Simulation summary

compound; symmetry; system; method; remark; result
nickel phosphide Ni₃P; Cmcm; (100) surface plane, outermost layer Ni₃P, subsurface Ni₃P; r2SCAN meta-GGA; -; isotropic part of the surface stress tensor (positive for tension) 1.7 N/m
strontium tantalum oxide Sr₄Ta₂O₉; P6₃/m; hole self-trapping; r2SCAN meta-GGA; -; "self-trapping energy EST 0.87 eV; energy level above the valence band maximum 2.46 eV; lattice distortion energy 1.59 eV"
SrMnSbF; P4/nmm; (101) surface plane, outermost layer Sb, subsurface MnF, from the bulk band edges; r2SCAN meta-GGA; -; ionization potential 4.57 eV
barium silver gold oxide Ba₄AgAuO₆; Cmcm; Ba_Au; r2SCAN with HSE06 band edges; further charges may be stable; "E(0/−1) - E_VBM 1.09 eV; E_CBM - E(0/−1) 1.97 eV"